Relaxed structures from a DFT study of these cases:
- a Si dangling bond (backed by one Ge, one O and one Si) with Sb in place of the Si near the interface of SiO2 on Si0.5Ge0.5(001) strained to Si
- a Si dangling bond (backed by one Ge, one O and one Si) near the interface of SiO2 on Si0.5Ge0.5(001) strained to Si

They can include metastable forms and reference structures, such as a clean host or a free molecule. Learned potentials proposed many of the starting structures, and made any amorphous part.

A periodic cell (Ge44H5O69SbSi88, charge -2), relaxed in r2SCAN:
207
Lattice="10.8886 0 0 0 10.8886 0 0.5626 0.159 30.5215" pbc="T T T"
O 2.868 8.183 0.144
O 10.68 10.509 0.067
O 8.333 2.717 0.271
Sb 1.728 1.82 0.535
Si 4.358 4.062 0.592
Si 1.708 7.095 0.611
Si 9.379 9.34 0.565
Si 3.917 9.368 0.643
Si 7.266 1.561 0.782
Si 7.607 7.494 0.759
Si 9.38 3.837 0.895
Si 2.804 5.354 1.822
Ge 5.64 8.251 1.914
Si 2.762 0.034 1.998
Si 8.243 5.563 2.001
Ge 0.113 8.209 1.974
Ge 5.672 2.778 2.068
Si 8.29 10.807 2.071
Ge 0.042 2.703 2.237
Ge 4.189 6.78 3.261
Ge 4.212 1.339 3.377
Si 1.513 4.122 3.399
Ge 9.701 6.783 3.446
Si 1.478 9.551 3.412
Ge 9.579 1.263 3.55
Si 6.989 4.17 3.462
Si 6.891 9.563 3.472
Si 2.886 8.203 4.729
Si 2.88 2.769 4.757
Ge 5.526 5.452 4.815
Si 8.307 8.204 4.789
Si 8.312 2.786 4.851
Ge 0.184 5.433 4.886
Ge 0.131 10.815 4.911
Ge 5.569 10.898 4.899
Ge 1.541 1.392 6.208
Si 4.17 4.095 6.223
Ge 6.963 6.831 6.21
Ge 1.578 6.865 6.229
Si 4.167 9.515 6.222
Ge 6.976 1.417 6.267
Si 9.661 4.085 6.258
Si 9.602 9.504 6.271
Si 2.858 5.434 7.641
Si 8.289 5.417 7.616
Ge 0.145 8.201 7.647
Ge 5.571 8.214 7.637
Si 2.835 10.865 7.615
Ge 0.152 2.748 7.66
Ge 5.568 2.794 7.652
Si 8.29 10.882 7.653
Ge 4.169 1.372 9.011
Si 1.54 4.088 9.05
Ge 9.642 6.782 9.024
Ge 9.637 1.356 9.075
Si 6.974 4.106 9.059
Ge 4.202 6.809 9.064
Si 1.511 9.548 9.052
Si 6.944 9.555 9.052
Si 2.88 2.756 10.445
Ge 11.022 5.39 10.448
Si 2.85 8.217 10.45
Si 8.296 8.179 10.396
Ge 5.543 10.899 10.443
Si 8.299 2.763 10.469
Ge 5.595 5.418 10.48
Ge 11.029 10.856 10.489
Ge 1.535 6.783 11.842
Si 9.595 9.488 11.82
Ge 1.563 1.368 11.866
Ge 6.908 1.406 11.873
Si 4.214 4.074 11.877
Si 9.655 4.075 11.883
Ge 7.002 6.82 11.869
Si 4.162 9.581 11.857
Ge 10.955 8.119 13.211
Ge 5.581 8.255 13.199
Si 8.215 10.81 13.178
Ge 11.062 2.738 13.267
Si 2.902 5.416 13.259
Si 8.335 5.418 13.29
Si 2.86 10.891 13.331
Ge 5.554 2.794 13.38
Ge 9.6 1.253 14.509
Ge 4.261 6.86 14.624
Si 1.452 9.444 14.561
Si 1.584 4.08 14.66
Si 7.015 4.147 14.745
Si 6.908 9.542 14.676
Ge 4.168 1.394 14.835
Ge 9.639 6.78 14.763
Si 10.928 10.718 15.865
Si 8.366 2.658 15.976
Si 2.794 8.17 15.977
Ge 11.122 5.387 16.102
Ge 5.809 5.709 16.117
Si 8.26 8.233 16.084
Si 3.014 2.995 16.221
Ge 5.614 10.885 16.189
O 1.077 0.871 16.594
Si 10.075 3.604 17.253
Si 7.314 1.159 17.43
Si 4.227 4.601 17.354
Si 1.826 6.577 17.402
Si 3.978 9.594 17.372
Si 9.433 9.746 17.372
Si 0.8 1.998 17.723
O 2.293 2.652 17.719
Ge 6.945 7.169 17.776
O 3.067 5.633 17.924
O 8.414 10.925 17.932
H 3.075 10.543 18.083
O 5.013 3.963 18.635
H 9.661 3.987 18.616
O 6.807 1.993 18.744
O 1.112 7.197 18.733
O 9.996 8.953 18.704
Si 5.347 8.535 18.89
O 11.222 1.206 19.059
Si 6.319 3.396 19.387
O 7.547 4.464 19.425
O 9.595 6.406 19.487
Si 10.636 7.661 19.454
Si 8.009 6.018 19.663
O 5.959 9.826 19.733
O 4.779 7.51 20.054
Si 10.927 1.232 20.641
O 5.842 3.112 20.89
O 11.044 8.129 20.95
O 9.336 1.177 21.003
O 0.674 2.597 21.193
Si 5.649 10.401 21.219
O 4.65 0.779 21.253
O 7.743 6.296 21.257
O 0.701 10.769 21.262
O 3.258 2.952 21.533
Si 4.72 2.325 21.738
Si 4.579 7.663 21.659
O 7.039 10.902 21.846
O 1.602 4.969 21.884
Si 10.93 9.431 21.903
O 3.049 7.271 22
Si 8.595 0.255 22.127
Si 1.786 3.352 22.082
O 4.941 9.199 22.055
O 9.347 9.709 22.14
O 5.534 6.676 22.499
Si 7.023 6.085 22.703
Si 2.333 6.073 22.819
O 6.969 4.525 23.155
O 5.229 2.468 23.267
O 0.778 9.161 23.303
O 8.739 0.964 23.558
O 1.515 2.856 23.59
O 3.468 5.241 23.611
O 1.328 6.684 23.913
O 7.74 6.924 23.883
Si 6.194 3.46 24.119
H 1.91 3.303 24.348
Si 0.673 8.051 24.476
O 10.03 7.733 24.781
Si 8.12 1.198 25.032
O 7.207 2.538 24.969
O 5.286 4.302 25.153
Si 3.899 5.12 25.16
Si 8.602 7.178 25.236
O 7.247 10.778 25.458
O 2.676 4.285 25.826
O 4.087 6.581 25.801
O 1.406 8.586 25.785
O 9.376 1.456 26.005
O 8.755 5.768 26.026
O 7.961 8.322 26.185
O 5.456 8.835 26.206
H 2.833 10.573 26.401
Si 6.912 9.529 26.459
O 0.815 2.654 26.72
Si 4.583 7.654 26.921
Si 2.154 9.406 26.974
Si 10.201 2.201 27.184
Si 2.092 3.545 27.158
O 9.399 3.58 27.513
Si 9.044 5.17 27.517
O 3.278 8.368 27.563
O 3.292 2.624 27.702
O 5.453 4.163 27.815
O 5.479 6.827 27.988
O 6.952 10.112 27.962
O 5.521 1.411 28.084
O 10.313 6 28.114
O 1.075 9.904 28.058
O 1.712 4.684 28.224
O 10.35 1.113 28.367
Si 4.751 2.803 28.38
O 7.7 5.39 28.378
Si 6.101 5.448 28.6
Si 6.201 0.232 28.992
Si 10.829 10.574 29.026
Si 0.637 5.528 29.1
O 9.614 9.52 29.369
O 1.452 6.746 29.774
O 5.089 10.277 29.817
H 7.743 7.28 29.909
O 7.253 0.964 29.962
O 4.676 3.039 29.963
O 10.854 4.549 30.173
O 5.734 5.346 30.169

A periodic cell (Ge44H5O69SbSi88, charge -2), relaxed in r2SCAN:
207
Lattice="10.8886 0 0 0 10.8886 0 0.5626 0.159 30.5215" pbc="T T T"
O 2.885 8.169 0.123
O 8.407 2.676 0.258
Sb 1.58 1.469 0.359
Si 1.707 7.109 0.605
Si 4.401 4.178 0.656
Si 9.108 9.083 0.726
Si 3.951 9.317 0.673
Si 7.312 1.552 0.78
Si 7.491 7.339 0.798
Si 9.45 3.799 0.885
Si 2.81 5.421 1.887
Ge 0.121 8.246 1.948
Ge 5.724 2.8 2.046
Si 8.307 5.492 2.026
Ge 5.63 8.233 1.977
Si 2.83 10.851 2.05
Si 8.293 10.804 2.107
Ge 0.136 2.67 2.201
Ge 4.213 6.776 3.339
Ge 4.236 1.383 3.377
Si 1.564 4.106 3.418
Ge 9.722 6.798 3.438
Si 1.479 9.541 3.439
Ge 9.645 1.245 3.545
Si 7.029 4.149 3.486
Si 6.903 9.558 3.499
Si 2.906 2.772 4.79
Si 8.347 2.761 4.837
Ge 5.568 5.421 4.847
Si 2.874 8.183 4.751
Si 8.319 8.199 4.793
Ge 0.179 5.397 4.867
Ge 0.154 10.798 4.944
Ge 5.553 10.889 4.888
Ge 1.57 1.382 6.229
Ge 1.587 6.815 6.233
Ge 6.999 6.823 6.231
Si 4.159 9.504 6.228
Ge 6.998 1.392 6.253
Si 4.201 4.076 6.251
Si 9.671 4.055 6.264
Si 9.613 9.477 6.283
Si 2.875 5.402 7.646
Si 8.308 5.392 7.616
Ge 0.157 8.173 7.644
Ge 5.583 8.21 7.631
Si 2.848 10.841 7.629
Si 8.295 10.849 7.645
Ge 0.167 2.74 7.665
Ge 5.601 2.773 7.654
Ge 4.191 1.351 9.013
Ge 9.651 6.762 9.029
Si 1.526 9.522 9.05
Ge 9.636 1.342 9.066
Si 1.56 4.07 9.058
Si 7.002 4.088 9.059
Ge 4.205 6.801 9.06
Si 6.96 9.538 9.055
Si 2.898 2.738 10.443
Ge 11.041 5.37 10.449
Si 2.862 8.207 10.446
Si 8.306 8.165 10.39
Ge 5.559 10.872 10.44
Si 8.314 2.752 10.464
Ge 5.611 5.401 10.465
Ge 11.03 10.826 10.475
Ge 1.576 1.341 11.849
Ge 1.559 6.764 11.841
Si 9.603 9.465 11.819
Si 4.168 9.563 11.849
Ge 6.93 1.388 11.869
Si 4.23 4.057 11.865
Si 9.667 4.057 11.879
Ge 7.018 6.801 11.863
Ge 11.081 2.725 13.248
Si 2.919 5.39 13.244
Ge 10.971 8.106 13.2
Ge 5.592 8.242 13.187
Si 8.229 10.786 13.169
Si 8.344 5.398 13.277
Si 2.869 10.868 13.316
Ge 5.57 2.784 13.368
Ge 9.614 1.238 14.491
Si 1.602 4.064 14.646
Ge 4.269 6.843 14.614
Si 1.465 9.431 14.553
Si 7.028 4.138 14.74
Si 6.92 9.53 14.669
Ge 4.171 1.387 14.818
Ge 9.645 6.768 14.75
Si 10.934 10.701 15.848
Si 8.382 2.645 15.955
Si 2.806 8.158 15.963
Ge 11.137 5.377 16.081
Ge 5.82 5.7 16.107
Si 8.272 8.226 16.07
Si 3.029 2.989 16.209
Ge 5.625 10.882 16.172
O 1.082 0.855 16.581
Si 10.087 3.597 17.23
Si 4.237 4.597 17.346
Si 7.327 1.153 17.413
Si 1.839 6.567 17.387
Si 3.987 9.59 17.352
Si 9.439 9.741 17.357
Si 0.81 1.99 17.7
O 2.306 2.635 17.707
Ge 6.954 7.166 17.764
O 3.077 5.626 17.926
O 8.42 10.916 17.93
H 3.085 10.531 18.076
O 5.023 3.963 18.635
H 9.669 3.978 18.594
O 6.825 1.995 18.731
O 1.119 7.19 18.72
O 9.999 8.95 18.697
Si 5.354 8.539 18.873
O 11.234 1.206 19.046
Si 6.335 3.394 19.375
O 7.56 4.464 19.438
Si 10.645 7.657 19.437
O 9.605 6.402 19.49
Si 8.016 6.024 19.651
O 5.955 9.832 19.73
O 4.776 7.522 20.046
Si 10.931 1.236 20.621
O 5.862 3.104 20.884
O 11.055 8.131 20.937
O 9.34 1.181 20.989
O 0.672 2.603 21.184
Si 5.648 10.406 21.213
O 4.651 0.786 21.272
O 7.75 6.319 21.252
O 0.705 10.778 21.254
O 3.265 2.97 21.508
Si 4.577 7.675 21.645
Si 4.724 2.34 21.726
O 7.04 10.904 21.844
O 1.603 4.973 21.887
Si 10.935 9.435 21.881
O 3.048 7.282 22
Si 8.599 0.257 22.107
Si 1.791 3.354 22.061
O 4.941 9.206 22.056
O 9.353 9.712 22.132
O 5.529 6.686 22.492
Si 7.023 6.111 22.687
Si 2.333 6.082 22.812
O 6.977 4.553 23.155
O 5.21 2.514 23.265
O 0.781 9.166 23.288
O 8.744 0.969 23.543
O 1.536 2.847 23.572
O 3.477 5.259 23.611
O 1.325 6.687 23.913
O 7.721 6.956 23.884
Si 6.194 3.491 24.107
H 1.963 3.284 24.317
Si 0.669 8.06 24.457
O 10.024 7.756 24.779
Si 8.107 1.212 25.001
O 7.204 2.556 24.951
O 5.311 4.336 25.17
Si 3.911 5.13 25.153
Si 8.59 7.214 25.227
O 7.218 10.799 25.43
O 2.703 4.259 25.806
O 4.068 6.586 25.82
O 1.398 8.596 25.773
O 9.347 1.464 26.002
O 8.746 5.807 26.029
O 7.954 8.359 26.19
O 5.443 8.847 26.212
Si 6.892 9.562 26.44
H 2.812 10.596 26.393
O 0.788 2.674 26.691
Si 4.563 7.671 26.923
Si 2.137 9.421 26.956
Si 2.059 3.572 27.127
Si 10.177 2.222 27.162
O 9.387 3.608 27.5
Si 9.018 5.193 27.511
O 3.262 8.394 27.563
O 3.209 2.645 27.765
O 5.372 4.173 27.924
O 6.921 10.189 27.934
O 5.451 6.85 28.007
O 1.052 9.91 28.045
O 1.668 4.753 28.141
O 10.254 6.036 28.162
O 5.42 1.476 28.29
O 10.338 1.141 28.355
O 7.659 5.387 28.355
Si 4.62 2.858 28.523
Si 6.073 5.476 28.617
Si 6.193 0.248 29.037
Si 0.62 5.548 29.085
Si 10.96 10.696 29.086
O 9.823 9.663 29.626
O 1.45 6.746 29.777
H 7.724 7.263 29.895
O 5.136 10.234 29.863
O 7.301 0.942 29.969
O 4.402 3.208 30.092
O 10.9 4.518 30.148
O 5.779 5.411 30.21
O 0.804 0.2 30.453

A periodic cell (Ge44H5O69SbSi88, charge -1, net moment 1 μB), relaxed in r2SCAN:
207
Lattice="10.8886 0 0 0 10.8886 0 0.5626 0.159 30.5215" pbc="T T T"
O 2.884 8.164 0.136
Sb 1.567 1.45 0.339
O 8.407 2.67 0.266
Si 4.399 4.174 0.645
Si 1.705 7.099 0.597
Si 9.111 9.077 0.72
Si 3.955 9.312 0.667
Si 7.309 1.543 0.772
Si 7.492 7.329 0.787
Si 9.455 3.795 0.875
Si 2.813 5.418 1.888
Ge 0.123 8.236 1.945
Ge 5.722 2.794 2.038
Si 8.309 5.488 2.023
Ge 5.634 8.224 1.973
Si 2.831 10.851 2.046
Si 8.295 10.802 2.104
Ge 0.143 2.666 2.193
Ge 4.217 6.77 3.335
Ge 4.237 1.381 3.374
Si 1.563 4.104 3.419
Ge 9.723 6.792 3.435
Si 1.477 9.539 3.434
Ge 9.654 1.242 3.536
Si 7.024 4.144 3.48
Si 6.902 9.554 3.496
Si 2.877 8.18 4.748
Si 2.908 2.766 4.793
Si 8.349 2.755 4.833
Ge 5.568 5.421 4.845
Si 8.321 8.193 4.796
Ge 0.181 5.4 4.866
Ge 0.155 10.798 4.942
Ge 5.554 10.891 4.885
Ge 1.567 1.38 6.228
Ge 6.997 1.391 6.249
Ge 1.586 6.816 6.23
Ge 6.994 6.82 6.228
Si 4.162 9.507 6.224
Si 4.205 4.076 6.251
Si 9.672 4.056 6.258
Si 9.617 9.477 6.283
Si 2.879 5.409 7.648
Si 8.311 5.395 7.618
Ge 0.16 8.171 7.647
Ge 5.585 8.209 7.631
Si 2.851 10.845 7.63
Si 8.299 10.854 7.648
Ge 0.169 2.739 7.664
Ge 5.605 2.77 7.655
Ge 4.194 1.353 9.014
Ge 9.656 6.761 9.03
Ge 9.642 1.343 9.067
Si 1.559 4.072 9.057
Si 7.001 4.09 9.062
Ge 4.211 6.803 9.062
Si 1.525 9.525 9.051
Si 6.959 9.54 9.055
Si 2.899 2.74 10.444
Si 2.865 8.207 10.45
Si 8.308 8.165 10.392
Ge 5.56 10.879 10.445
Si 8.316 2.752 10.469
Ge 5.613 5.408 10.47
Ge 11.042 5.373 10.452
Ge 11.034 10.834 10.478
Ge 1.554 6.771 11.843
Si 9.604 9.471 11.818
Ge 1.575 1.349 11.853
Ge 6.927 1.394 11.872
Si 4.231 4.063 11.867
Si 9.671 4.06 11.883
Ge 7.018 6.807 11.867
Si 4.174 9.566 11.855
Ge 10.969 8.109 13.204
Ge 5.594 8.242 13.195
Si 8.228 10.793 13.171
Ge 11.08 2.724 13.258
Si 2.919 5.4 13.25
Si 8.347 5.405 13.284
Si 2.872 10.877 13.322
Ge 5.57 2.787 13.37
Ge 9.612 1.241 14.497
Ge 4.273 6.845 14.62
Si 1.465 9.435 14.554
Si 1.601 4.069 14.651
Si 7.027 4.141 14.742
Si 6.921 9.533 14.672
Ge 4.177 1.39 14.822
Ge 9.649 6.772 14.756
Si 10.938 10.71 15.855
Si 8.38 2.65 15.962
Si 2.807 8.16 15.966
Ge 11.136 5.38 16.088
Ge 5.822 5.703 16.116
Si 8.273 8.229 16.076
Si 3.029 2.99 16.215
Ge 5.624 10.882 16.178
O 1.087 0.871 16.573
Si 10.086 3.601 17.239
Si 7.325 1.157 17.42
Si 4.239 4.596 17.353
Si 1.837 6.571 17.393
Si 3.984 9.592 17.357
Si 9.444 9.745 17.364
Si 0.81 1.994 17.706
O 2.305 2.642 17.71
Ge 6.954 7.172 17.771
O 3.077 5.628 17.919
O 8.42 10.92 17.923
H 3.075 10.539 18.064
O 5.024 3.964 18.637
H 9.665 3.985 18.599
O 6.822 1.998 18.732
O 1.121 7.195 18.721
O 10.004 8.953 18.697
Si 5.352 8.544 18.882
O 11.227 1.197 19.039
Si 6.336 3.398 19.383
O 7.561 4.469 19.429
Si 10.647 7.661 19.445
O 9.606 6.406 19.485
Si 8.02 6.024 19.657
O 5.953 9.841 19.727
O 4.779 7.522 20.047
Si 10.933 1.238 20.62
O 5.865 3.109 20.889
O 11.056 8.135 20.94
O 9.343 1.186 20.988
O 0.68 2.61 21.16
Si 5.649 10.413 21.214
O 4.652 0.792 21.268
O 7.749 6.318 21.251
O 0.709 10.781 21.252
O 3.268 2.978 21.506
Si 4.578 7.678 21.649
Si 4.724 2.344 21.73
O 7.043 10.91 21.839
O 1.604 4.979 21.878
Si 10.937 9.441 21.885
O 3.049 7.286 21.999
Si 8.6 0.263 22.107
Si 1.791 3.36 22.051
O 4.943 9.21 22.053
O 9.354 9.718 22.13
O 5.532 6.69 22.493
Si 7.024 6.111 22.691
Si 2.333 6.084 22.809
O 6.977 4.553 23.157
O 5.21 2.514 23.268
O 0.781 9.17 23.291
O 8.742 0.974 23.544
O 1.524 2.85 23.558
O 3.475 5.259 23.607
O 1.325 6.689 23.91
O 7.729 6.957 23.882
Si 6.194 3.492 24.111
H 1.954 3.279 24.306
Si 0.671 8.061 24.457
O 10.028 7.758 24.788
Si 8.101 1.21 25.001
O 7.202 2.556 24.957
Si 3.907 5.127 25.149
O 5.311 4.339 25.172
Si 8.593 7.213 25.227
O 7.211 10.796 25.424
O 2.703 4.247 25.799
O 4.057 6.58 25.826
O 1.406 8.595 25.772
O 9.338 1.453 26.01
O 8.745 5.805 26.029
O 7.951 8.355 26.19
O 5.438 8.841 26.209
Si 6.887 9.557 26.431
H 2.813 10.6 26.406
O 0.783 2.665 26.689
Si 4.558 7.667 26.922
Si 2.14 9.418 26.956
Si 2.055 3.564 27.117
Si 10.172 2.216 27.16
O 9.387 3.603 27.505
Si 9.014 5.188 27.507
O 3.262 8.393 27.57
O 3.2 2.637 27.769
O 5.363 4.168 27.927
O 6.916 10.184 27.928
O 5.447 6.847 28.009
O 1.05 9.9 28.048
O 1.666 4.747 28.132
O 10.247 6.032 28.168
O 5.416 1.475 28.299
O 10.338 1.139 28.361
O 7.656 5.38 28.355
Si 4.61 2.854 28.52
Si 6.069 5.472 28.611
Si 6.191 0.242 29.028
Si 0.62 5.541 29.074
Si 10.954 10.688 29.078
O 9.815 9.656 29.625
O 1.45 6.736 29.775
H 7.731 7.256 29.883
O 5.136 10.23 29.863
O 7.303 0.927 29.968
O 4.384 3.204 30.094
O 10.91 4.51 30.147
O 5.778 5.407 30.208
O 0.795 0.182 30.455

A periodic cell (Ge44H5O69SbSi88, charge +2), relaxed in r2SCAN:
207
Lattice="10.8886 0 0 0 10.8886 0 0.5626 0.159 30.5215" pbc="T T T"
O 2.875 8.165 0.151
Sb 1.548 1.416 0.277
O 8.402 2.668 0.274
Si 4.39 4.17 0.6
Si 1.697 7.089 0.558
Si 3.96 9.312 0.633
Si 7.306 1.531 0.734
Si 7.486 7.31 0.747
Si 9.107 9.071 0.681
Si 9.467 3.792 0.838
Si 2.818 5.417 1.879
Ge 0.116 8.228 1.926
Ge 5.71 2.783 2.009
Si 8.309 5.484 2.008
Ge 5.637 8.21 1.951
Si 2.83 10.855 2.026
Si 8.303 10.797 2.091
Ge 0.167 2.654 2.158
Ge 4.237 1.378 3.349
Ge 4.219 6.769 3.308
Si 1.56 4.101 3.394
Si 7.011 4.133 3.442
Ge 9.723 6.789 3.412
Si 1.475 9.535 3.396
Ge 9.669 1.247 3.495
Si 6.9 9.548 3.467
Si 2.876 8.175 4.749
Si 8.346 2.744 4.826
Si 2.905 2.76 4.795
Ge 5.573 5.426 4.833
Si 8.321 8.185 4.8
Ge 0.185 5.402 4.854
Ge 0.16 10.799 4.926
Ge 5.556 10.894 4.869
Ge 1.56 1.372 6.211
Ge 6.99 1.383 6.232
Si 4.212 4.081 6.228
Si 9.676 4.06 6.231
Ge 1.579 6.811 6.216
Ge 6.986 6.814 6.215
Si 4.168 9.514 6.204
Si 9.625 9.485 6.264
Si 8.32 5.4 7.627
Ge 5.581 8.206 7.638
Si 2.858 10.851 7.641
Ge 0.166 2.735 7.668
Ge 5.607 2.766 7.66
Si 2.887 5.417 7.658
Ge 0.164 8.167 7.656
Si 8.307 10.863 7.661
Ge 4.198 1.361 9.013
Si 1.558 4.072 9.048
Ge 9.661 6.764 9.031
Si 1.525 9.527 9.049
Si 6.957 9.541 9.048
Ge 9.649 1.349 9.069
Si 6.999 4.091 9.056
Ge 4.217 6.807 9.063
Si 8.306 8.163 10.413
Si 2.899 2.741 10.467
Si 8.315 2.752 10.495
Ge 5.621 5.418 10.491
Ge 11.05 5.381 10.47
Si 2.865 8.204 10.477
Ge 11.041 10.843 10.497
Ge 5.566 10.89 10.465
Si 9.608 9.479 11.823
Ge 1.574 1.354 11.867
Ge 6.921 1.403 11.886
Si 4.235 4.072 11.874
Si 9.676 4.067 11.891
Ge 1.552 6.773 11.859
Ge 7.018 6.812 11.885
Si 4.181 9.572 11.865
Ge 10.966 8.111 13.233
Ge 5.594 8.243 13.231
Si 8.23 10.801 13.193
Ge 11.079 2.724 13.294
Si 2.925 5.409 13.283
Si 8.357 5.414 13.316
Ge 5.571 2.794 13.4
Si 2.879 10.888 13.351
Ge 9.606 1.248 14.517
Ge 4.276 6.848 14.649
Si 1.47 9.439 14.567
Si 1.603 4.073 14.673
Si 6.928 9.54 14.692
Ge 4.182 1.395 14.842
Si 7.03 4.149 14.765
Ge 9.654 6.777 14.785
Si 10.945 10.721 15.879
Si 8.387 2.657 15.995
Si 2.808 8.166 15.993
Ge 11.143 5.38 16.124
Ge 5.831 5.716 16.15
Si 8.278 8.237 16.11
Ge 5.628 10.885 16.204
Si 3.035 2.994 16.252
O 1.091 0.912 16.544
Si 10.092 3.606 17.276
Si 4.249 4.6 17.391
Si 1.842 6.58 17.43
Si 3.985 9.601 17.376
Si 9.458 9.752 17.402
Si 7.327 1.163 17.453
Si 0.816 1.987 17.733
O 2.31 2.642 17.73
Ge 6.965 7.179 17.802
O 3.083 5.634 17.927
O 8.424 10.924 17.927
H 3.066 10.56 18.051
H 9.668 4 18.63
O 6.823 2.005 18.747
O 5.038 3.967 18.657
O 1.126 7.208 18.742
O 10.017 8.954 18.714
Si 5.351 8.555 18.91
O 11.218 1.149 19.022
Si 6.346 3.402 19.418
O 7.572 4.473 19.422
O 9.614 6.412 19.485
Si 10.655 7.667 19.484
Si 8.037 6.019 19.687
O 5.946 9.859 19.723
O 4.773 7.523 20.045
Si 10.945 1.228 20.621
O 5.881 3.114 20.916
O 9.356 1.184 20.983
O 11.059 8.142 20.969
O 0.705 2.617 21.091
Si 5.655 10.42 21.229
O 4.662 0.8 21.278
O 7.754 6.319 21.262
O 0.729 10.782 21.26
O 3.281 2.99 21.495
Si 4.572 7.677 21.658
Si 4.726 2.349 21.751
O 7.06 10.903 21.829
O 1.604 4.984 21.853
Si 10.955 9.453 21.918
Si 1.793 3.365 22.02
O 3.042 7.291 21.993
O 4.951 9.207 22.049
Si 8.611 0.272 22.114
O 9.375 9.734 22.161
O 5.526 6.678 22.481
Si 7.017 6.107 22.702
Si 2.327 6.082 22.797
O 6.983 4.55 23.163
O 5.205 2.52 23.289
O 0.805 9.175 23.317
O 8.732 1.008 23.539
O 1.497 2.838 23.515
O 3.473 5.257 23.593
O 1.323 6.678 23.906
O 7.709 6.965 23.886
Si 6.195 3.498 24.124
H 1.941 3.245 24.266
Si 0.672 8.046 24.462
O 10.023 7.75 24.773
Si 8.087 1.215 24.996
O 7.192 2.563 24.985
Si 3.901 5.128 25.133
O 5.316 4.363 25.178
Si 8.591 7.213 25.217
O 7.2 10.792 25.402
O 2.708 4.224 25.777
O 4.023 6.574 25.832
O 1.385 8.553 25.803
O 9.317 1.431 26.025
O 8.737 5.801 26.022
O 7.956 8.351 26.193
O 5.436 8.83 26.183
Si 6.883 9.548 26.398
H 2.783 10.598 26.368
O 0.771 2.649 26.669
Si 4.549 7.669 26.902
Si 2.138 9.412 26.941
Si 10.161 2.211 27.145
Si 2.044 3.55 27.08
O 9.389 3.6 27.514
Si 9 5.181 27.489
O 3.275 8.415 27.577
O 3.172 2.621 27.77
O 5.339 4.168 27.924
O 6.906 10.176 27.905
O 5.438 6.853 28.004
O 1.656 4.736 28.102
O 1.068 9.901 28.063
O 10.222 6.031 28.178
O 5.41 1.482 28.306
O 10.34 1.149 28.372
O 7.646 5.367 28.355
Si 4.587 2.853 28.497
Si 6.059 5.474 28.579
Si 6.19 0.236 28.989
Si 0.616 5.533 29.032
Si 10.946 10.684 29.051
O 9.803 9.647 29.605
O 1.451 6.724 29.754
H 7.732 7.23 29.847
O 5.137 10.233 29.851
O 7.307 0.899 29.955
O 4.344 3.2 30.085
O 10.936 4.508 30.141
O 5.773 5.406 30.194
O 0.758 0.161 30.466
